First-principles data

Compound; Space group; Functional; Remark; Result
sodium lanthanum lead oxide NaLaPb₂O₆; #123; MACE-MPA-0 (machine-learned potential); -; "shear modulus (Hill average) 49.92 GPa; Young's modulus (Hill average) 131.5 GPa; elastic constant C11 218.0 GPa; elastic constant C12 61.27 GPa; elastic constant C13 75.65 GPa; elastic constant C33 218.3 GPa"
Cr-Mg compound CrMg₆; #225; HSE06; not the ground state; "density of states within about 0.2 eV of the Fermi level 0.315 states/eV per atom; largest spin moment on one atom 3.989 μB"
Au₄SbSi₃; #139; PBEsol; -; density of states within about 0.2 eV of the Fermi level 0.409 states/eV per atom
Rh8Cu; I4/mmm; PBEsol+DMFT; -; "largest lasting moment of a d shell in the paramagnet 0.211 μB; largest instantaneous moment of a d shell 1.324 μB; mass enhancement of the quasiparticles 1.269"